Computed values

* monoclinic GdKGeS₄ in P2₁: r²SCAN+rVV10 electric field gradient (EFG) V_zz at potassium nuclei 0.87 ×10²¹ V/m², K quadrupolar asymmetry parameter η_Q 0.27, absolute value of the nuclear quadrupole coupling constant of potassium 1.27 MHz, highest nuclear quadrupole resonance frequency of potassium 0.641 MHz, electric field gradient (EFG) V_zz at gadolinium nuclei -7.85 ×10²¹ V/m², Gd quadrupolar asymmetry parameter η_Q 0.65
* Hf3CuN in Cmcm: DFT-r2SCAN electric field gradient (EFG) V_zz at copper nuclei -4.85 ×10²¹ V/m², Cu quadrupolar asymmetry parameter η_Q 0.91, absolute value of the nuclear quadrupole coupling constant of copper 25.8 MHz, highest nuclear quadrupole resonance frequency of copper 14.6 MHz, electric field gradient (EFG) V_zz at nitrogen nuclei -0.29 ×10²¹ V/m², N quadrupolar asymmetry parameter η_Q 0.75
* triclinic FeCoCa₂O₆ in P-1: r²SCAN+U electric field gradient (EFG) V_zz at calcium nuclei -2.21 ×10²¹ V/m², Ca quadrupolar asymmetry parameter η_Q 0.48, absolute value of the nuclear quadrupole coupling constant of calcium 2.18 MHz, highest nuclear quadrupole resonance frequency of calcium 0.456 MHz, electric field gradient (EFG) V_zz at cobalt nuclei 13.5 ×10²¹ V/m², Co quadrupolar asymmetry parameter η_Q 0.05
* hexagonal Rh₆MnSiAs₃ in P-6m2: DFT-r2SCAN electric field gradient (EFG) V_zz at arsenic nuclei -7.90 ×10²¹ V/m², As quadrupolar asymmetry parameter η_Q 0.90, absolute value of the nuclear quadrupole coupling constant of arsenic 59.4 MHz, highest nuclear quadrupole resonance frequency of arsenic 33.4 MHz
* RbKAgSb in P21/m: r²SCAN+rVV10 electric field gradient (EFG) V_zz at rubidium nuclei -2.93 ×10²¹ V/m², Rb quadrupolar asymmetry parameter η_Q 0.08, absolute value of the nuclear quadrupole coupling constant of rubidium 9.45 MHz, highest nuclear quadrupole resonance frequency of rubidium 4.73 MHz, electric field gradient (EFG) V_zz at potassium nuclei 0.79 ×10²¹ V/m², K quadrupolar asymmetry parameter η_Q 0.72
* monoclinic CuTl₂AsO₄ in P2₁/c: DFT-r2SCAN electric field gradient (EFG) V_zz at copper nuclei -8.29 ×10²¹ V/m², Cu quadrupolar asymmetry parameter η_Q 0.63, absolute value of the nuclear quadrupole coupling constant of copper 44.1 MHz, highest nuclear quadrupole resonance frequency of copper 23.4 MHz, electric field gradient (EFG) V_zz at arsenic nuclei 3.71 ×10²¹ V/m², As quadrupolar asymmetry parameter η_Q 0.71
* Tm3Ni13B2 in P6/mmm: DFT-r2SCAN electric field gradient (EFG) V_zz at boron nuclei -0.69 ×10²¹ V/m², B quadrupolar asymmetry parameter η_Q 0.00, absolute value of the nuclear quadrupole coupling constant of boron 0.680 MHz, highest nuclear quadrupole resonance frequency of boron 0.340 MHz
* hexagonal GaRu₃Y₂ in P6₃/mmc: DFT-r2SCAN electric field gradient (EFG) V_zz at gallium nuclei -5.35 ×10²¹ V/m², Ga quadrupolar asymmetry parameter η_Q 0.00, absolute value of the nuclear quadrupole coupling constant of gallium 22.1 MHz, highest nuclear quadrupole resonance frequency of gallium 11.1 MHz
* monoclinic Nb₃InTe₃ in P2₁/m: r²SCAN+rVV10 electric field gradient (EFG) V_zz at indium nuclei -2.34 ×10²¹ V/m², In quadrupolar asymmetry parameter η_Q 0.01, absolute value of the nuclear quadrupole coupling constant of indium 43.6 MHz, highest nuclear quadrupole resonance frequency of indium 7.27 MHz
* tetragonal RhCo₂Zr₃ in P4/mmm: DFT-r2SCAN electric field gradient (EFG) V_zz at cobalt nuclei 0.50 ×10²¹ V/m², Co quadrupolar asymmetry parameter η_Q 0.00, absolute value of the nuclear quadrupole coupling constant of cobalt 5.12 MHz, highest nuclear quadrupole resonance frequency of cobalt 1.10 MHz, electric field gradient (EFG) V_zz at rhodium nuclei -3.81 ×10²¹ V/m², Rh quadrupolar asymmetry parameter η_Q 0.00
* Sc2S3 in R-3: DFT-r2SCAN electric field gradient (EFG) V_zz at sulfur nuclei -1.81 ×10²¹ V/m², S quadrupolar asymmetry parameter η_Q 0.80, absolute value of the nuclear quadrupole coupling constant of sulfur 3.04 MHz, highest nuclear quadrupole resonance frequency of sulfur 1.68 MHz
* tetragonal ZnPtPd₆ in P4/mmm: DFT-r2SCAN electric field gradient (EFG) V_zz at zinc nuclei -0.77 ×10²¹ V/m², Zn quadrupolar asymmetry parameter η_Q 0.00, absolute value of the nuclear quadrupole coupling constant of zinc 2.28 MHz, highest nuclear quadrupole resonance frequency of zinc 0.685 MHz
* monoclinic AlRh₂Y₂ in C2/c: DFT-r2SCAN electric field gradient (EFG) V_zz at yttrium nuclei 6.16 ×10²¹ V/m², Y quadrupolar asymmetry parameter η_Q 0.99, electric field gradient (EFG) V_zz at rhodium nuclei -13.7 ×10²¹ V/m², Rh quadrupolar asymmetry parameter η_Q 0.77, electric field gradient (EFG) V_zz at aluminum nuclei -2.24 ×10²¹ V/m², Al quadrupolar asymmetry parameter η_Q 0.32
* monoclinic CaSHCl in C2/m: r²SCAN+rVV10 electric field gradient (EFG) V_zz at chlorine nuclei -1.43 ×10²¹ V/m², Cl quadrupolar asymmetry parameter η_Q 0.87, absolute value of the nuclear quadrupole coupling constant of chlorine 2.82 MHz, highest nuclear quadrupole resonance frequency of chlorine 1.58 MHz
* monoclinic Ca₂AgCs₃F₉ in C2/m: DFT-r2SCAN electric field gradient (EFG) V_zz at silver nuclei 25.4 ×10²¹ V/m², Ag quadrupolar asymmetry parameter η_Q 0.02, electric field gradient (EFG) V_zz at calcium nuclei 0.98 ×10²¹ V/m², Ca quadrupolar asymmetry parameter η_Q 0.14, absolute value of the nuclear quadrupole coupling constant of calcium 0.969 MHz, highest nuclear quadrupole resonance frequency of calcium 0.207 MHz
* Sr6PtAg2 in P21/c: DFT-r2SCAN electric field gradient (EFG) V_zz at silver nuclei 3.22 ×10²¹ V/m², Ag quadrupolar asymmetry parameter η_Q 0.81